compound	symmetry	system	method	volume [Å³ per atom]
TiCo4Al	F-43m	-	r²SCAN	11.6
Cs2LiLaCl6	P4/mmm	-2% biaxial strain in the (001) plane	PET-MAD-S 1.6 (machine-learned potential)	30.4
Cr₅MnSb₃	#44	-	GGA-PBE	17.6
HfS₂	#137	-	GGA-PBE	20.4